Simulation summary

According to r2SCAN meta-GGA, Pt2WMo (C2/m, no. 12) has a Mo–neighbour distance averaged over the 12 closest atoms of 2.785 Å and a W–neighbour distance averaged over the 12 closest atoms of 2.783 Å. At the HSE06 hybrid DFT level, a (110) slab of AgNbZr2 (P4/mmm, no. 123) (9.6 Å film) (remark: doubtful) shows an average DOS within approximately ±0.2 eV of the Fermi level of 0.879 states/eV per atom. According to r2SCAN+D3(BJ), a (100) slab of CuAg (P4/nmm, no. 129) (8.5 Å film) has an average DOS within approximately ±0.2 eV of the Fermi level of 0.294 states/eV per atom. According to DFT (PBEsol), PdP3 (Im-3, no. 204) has an average DOS within approximately ±0.4 eV of the Fermi level of 0.384 states/eV per atom. According to r2SCAN meta-GGA, the point defect Ni_In (6-fold site) in In3Pd2 (P-3m1, no. 164) (1 in 18) (remark: doubtful: the k-mesh, or the interpolation on it, may be too coarse) has a lattice parameter a of 4.548 Å, a unit cell dimension c of 5.496 Å and an average bond length at the dopant site (6 nearest neighbors) of 2.731 Å. At the optB88-vdW level, the (001) surface of HfGe (Fm-3m) (21.5 Å film) shows a work function of 4.54 eV. According to HSE06 hybrid DFT, a (100) slab of ZnNiPtHf (I-4m2, no. 119) (7.9 Å film) has a calculated electronic band gap of 0.00 eV. According to DFT-LDA, Ga substituting for Sn (site 2 of 4) in Sn2GeSi2 (P1) (1 in 12) (remark: doubtful: it includes the strain energy of another functional's geometry) has a ΔE_sub of -0.07 eV.